First-principles data

crystal; case; functional; remark; energy cost of removal at the easiest site found, with any ligands abstracted from the surface [eV]
initially bare Si(100), with buckled dimers (p(2×2)), after adsorbing 8.5 Br per nm²; removal of one surface atom as SiBr4(g), 1.18 nm² cell; RPBE//r2SCAN+rVV10; "not checked against measurements; a rebuilt layer, which a real surface needn't reach; an upper bound"; 0.07
F-covered Al(100) at a coverage of 9.4 F atoms/nm², starting from the clean surface; removal of one surface atom as AlF3(g), surface area of 1.27 nm² per cell; rev-vdW-DF2//r2SCAN+rVV10; "not checked against measurements; a rebuilt layer, which a real surface needn't reach; an upper bound"; 1.99
I-covered Cu(110) at a coverage of 5.6 I atoms/nm², starting from the clean surface; removal of one surface atom as CuI2(g), surface area of 0.72 nm² per cell; RPBE//r2SCAN+rVV10; "not checked against measurements; an upper bound"; 2.82
initially bare TiN(100), after replacing 11.2 N per nm² by 2 O each; removal of one surface atom as NO(g), 0.71 nm² cell; r2SCAN+rVV10; "not checked against measurements; a rebuilt layer, which a real surface needn't reach; an upper bound; r2SCAN+rVV10's magnetism here may be an artefact"; 9.97
Mo(110)-(2×1)-O (0.5 ML, threefold hollow sites) after adsorption of 7.2 Cl atoms/nm²; removal of one surface atom as MoOCl4(g), surface area of 1.12 nm² per cell; r2SCAN+rVV10; "not checked against measurements; a rebuilt layer, which a real surface needn't reach; an upper bound"; 5.94
RuAl (110) surface, bare before adsorption, with 1.0 × 10¹⁴ Cl atoms/cm² adsorbed; removal of one surface atom as Ru(g), surface area of 1.00 nm² per cell; rev-vdW-DF2//r2SCAN+rVV10; "not checked against measurements; an upper bound; r2SCAN+rVV10's magnetism here may be an artefact"; 7.48
initially bare cubic TaN(100), after replacing 1.3 N per nm² by O; removal of one surface atom as NO(g), surface area of 0.77 nm² per cell; RPBE//r2SCAN+rVV10; "not checked against measurements; a rebuilt layer, which a real surface needn't reach; an upper bound; r2SCAN+rVV10's magnetism here may be an artefact; the starting surface has a lower form"; 6.48
InP (110) surface, bare before adsorption, with 16.3 × 10¹⁴ H atoms/cm² adsorbed; removal of one surface atom as InH3(g), surface area of 1.47 nm² per cell; r2SCAN+rVV10; "not checked against measurements; a rebuilt layer, which a real surface needn't reach; an upper bound"; 3.25
rearranged fluorinated m-HfO₂(1̄11) with surface F, after 4.6 O/nm² are each replaced by 2 F; removal of one surface atom as HfF4(g), surface area of 1.31 nm² per cell; RPBE//r2SCAN+rVV10; "not checked against measurements; a rebuilt layer, which a real surface needn't reach; an upper bound"; 0.99
germanium (100) surface, initially bare with p(2×2) buckled dimers, with 12.5 × 10¹⁴ Cl atoms/cm² adsorbed; removal of one surface atom as GeCl4(g), surface area of 1.28 nm² per cell; RPBE//r2SCAN+rVV10; "not checked against measurements; a rebuilt layer, which a real surface needn't reach; an upper bound"; 0.35
Si₀.₅Ge₀.₅(100)(2×1) with one H per dimer atom, after H-to-Br exchange of 3.3 H/nm²; removal of one surface atom as SiBr(g), surface area of 1.23 nm² per cell; RPBE//r2SCAN+rVV10; "not checked against measurements; an upper bound; one random arrangement of the alloy"; 4.49
initially bare wurtzite ZnO(10-10), after replacing 1.5 O per nm² by 2 Br each; removal of one surface atom as ZnBr2(g), 1.34 nm² cell; HSE06//r2SCAN+rVV10; "not checked against measurements; an upper bound"; 2.86
OH-bearing a-Al₂O₃ + 5.4 HF(ads)/nm² in a rearranged geometry; removal of one surface atom as H2O(g), surface area of 1.11 nm² per cell; HSE06//r2SCAN+rVV10; "not checked against measurements; a rebuilt layer, which a real surface needn't reach; an upper bound; one patch of a glass that a learned potential made"; 0.79
α-cristobalite SiO₂(101) with 4.9 preadsorbed F and 3.7 subsequently adsorbed HF per square nanometer; removal of one surface atom as H2O(g), surface area of 1.63 nm² per cell; r2SCAN+rVV10; "not checked against measurements; a rebuilt layer, which a real surface needn't reach; an upper bound"; 0.29
AlN (101̄0) surface, bare before adsorption, with 13.0 × 10¹⁴ H atoms/cm² adsorbed; removal of one surface atom as NH3(g), surface area of 0.93 nm² per cell; RPBE//r2SCAN+rVV10; "not checked against measurements; an upper bound"; 4.80
O-covered Ru(101̄0) at a coverage of 8.7 O atoms/nm², starting from the clean surface; removal of one surface atom as Ru(g), surface area of 0.92 nm² per cell; RPBE//r2SCAN+rVV10; "not checked against measurements; an upper bound; r2SCAN+rVV10's magnetism here may be an artefact"; 6.93